First-principles data

r²SCAN predicts that Cs₅Se₂I [I4/mcm] has a total magnetic moment per atom of 0.00 μB per atom. r2SCAN+rVV10 gives ordered CdSe₀.₈S₀.₂ [P3m1] a total magnetic moment per atom of 0.00 μB per atom. PBEsol gives Y₂Ti₂O₇ [C2/m] a total magnetic moment per atom of 0.00 μB per atom. r²SCAN gives CuSc3O6 [Cmmm] a total magnetic moment per atom of 0.00 μB per atom. r2SCAN+rVV10 predicts that Cu₅Te₂F [P1] has a total magnetic moment per atom of 0.00 μB per atom. r²SCAN gives TcRu₃ [Pmmn] a total magnetic moment per atom of 0.00 μB per atom. r²SCAN predicts that Rb₂SrBeH₆ [Fm-3m] has a total magnetic moment per atom of 0.00 μB per atom. r²SCAN gives Cs₃Mn₂Se₄ [C2/c] a total magnetic moment per atom of 0.00 μB per atom. r2SCAN+rVV10 predicts that YBiSnO₆ [Pna2₁] has a total magnetic moment per atom of 0.00 μB per atom. r2SCAN+rVV10 gives SnSi₂O₅ [P4/mnc] a total magnetic moment per atom of 0.00 μB per atom. r²SCAN predicts that Ca₂NiCoN₂ [Pmmm] has a total magnetic moment per atom of 0.00 μB per atom. r²SCAN gives Li₅NbO₄ [P6₃/mmc] a total magnetic moment per atom of 0.00 μB per atom. r²SCAN gives CaSn(CO3)2 [P-1] a total magnetic moment per atom of 0.00 μB per atom. r2SCAN+rVV10 predicts that Re(NH3)2O(OH)2·2H2O [P-1] (remark: the magnetic order is undecided) has a total magnetic moment per atom of 0.05 μB per atom. r²SCAN gives Ba2HfNbTe6 [P21/m] (remark: the magnetic order is undecided) a total magnetic moment per atom of 0.10 μB per atom. r²SCAN gives Y₂ZnRuO₆ [Pmmm] a total magnetic moment per atom of 0.00 μB per atom. r²SCAN predicts that ZnAlN [Cmc21] has a total magnetic moment per atom of 0.00 μB per atom. r²SCAN predicts that Zr2TiO6 [Fddd] has a total magnetic moment per atom of 0.00 μB per atom. r2SCAN+U predicts that Fe₂Ga₂VO₈ [C2/m] has a total magnetic moment per atom of 0.08 μB per atom. r2SCAN+U predicts that Li₂RuWO₆ [R3] has a total magnetic moment per atom of 0.20 μB per atom. HSE06 predicts that BaFe₁₂O₁₉ [P6₃mc] (remark: the magnetic order is undecided) has a total magnetic moment per atom of 0.62 μB per atom. In experiments on BaFe12O19 (hexagonal, P63/mmc), the saturation moment per atom is 0.622 μB (low temperature). r²SCAN gives V4Si [P-4m2] (remark: the magnetic order is undecided) a total magnetic moment per atom of 0.10 μB per atom. r²SCAN predicts that Mn₄Fe₃Ga₂ [P-1] has a total magnetic moment per atom of 0.00 μB per atom. r2SCAN+rVV10 predicts that MoMn₃AlAs₄ [Pm] (remark: the magnetic order is undecided) has a total magnetic moment per atom of 0.38 μB per atom.